- MgZn2Se3 (Cc): r2SCAN meta-GGA isochoric specific heat at 298 K 0.358 J/(g K)